[r²SCAN+rVV10] K2LiCoF6 (space group Fm-3m): calculated E_gap = 2.47 eV
[r²SCAN] SmCN2 (space group R-3m): density ρ = 5.34 g/cc, N(E_F) = 0.37 per eV per atom
[HSE06] K2Zn2AlAs3 (space group P6_3mc): calculated E_gap = 1.14 eV
[r²SCAN+rVV10] AsSeI (space group P2_12_12_1): ΔH_f = -0.18 eV per atom